First-principles data

Crystal & Space group & Case & Functional & Computed bandgap energy [eV] \\
\hline
ZrSi$_{5}$N$_{8}$ & I$\bar{4}$, no. 82 & uniaxial [100] strain of +1.6% & GLLB-SC & 5.19 \\
potassium lithium bismuth oxide (KLiBi$_{2}$O$_{6}$) & R32, no. 155 & fixed KLiNb$_{2}$O$_{6}$ cell & HSE06@PBE & 1.43 \\
TaWMo2P4 & Amm2 & - & DFT-PBEsol & 0.00 \\
In$_{2}$AlP$_{2}$Sb & I4mm, no. 107 & - & RPBE & 0.00 \\